Calculated properties

When the etch step (*Ge)3GeBr + H2O(g) → (*Ge)2GeBr(OH) + *GeH (H2O breaking the Ge-Ge back bond) on mono-H-terminated Ge(111), one H per top-layer Ge (1.25 nm² supercell) is calculated with r2SCAN+rVV10, the new germanium–oxygen bond length in the product is 1.81 Å and the new germanium–hydrogen bond length in the product is 1.56 Å.